formula & symmetry & system & method & result \\
\hline
Al2Cu & I4/mmm & +2% axial strain in the [100] direction & DFT (PBE) & N(E) within ~0.2 eV of EF 0.373 states/eV per atom; stress along the uniaxial loading direction (positive for tension) 2.566 GPa \\
LaBi2TiO6 & P3m1 & - & r²SCAN+rVV10 & N(E) within ~0.2 eV of EF 0.298 states/eV per atom; spin polarisation near the Fermi level 93.81 %; max. atomic spin moment ms 0.888 Bohr magnetons \\
3R-NbS2 & - & +1.5% [0001]/[11-20] shear strain & GFN1-xTB (tight binding) & N(E) within ~0.2 eV of EF 1.401 states/eV per atom; average band velocity magnitude at EF 1.164 10⁵ m/s; energy relative to the unstrained structure -0.195 meV atom⁻¹; shear stress component -0.221 GPa \\
ScGa2P2As & P-6m2 & with the lattice vectors of ScIn2P2As & DFT (LDA) & N(E) within ~0.2 eV of EF 0.228 states/eV per atom \\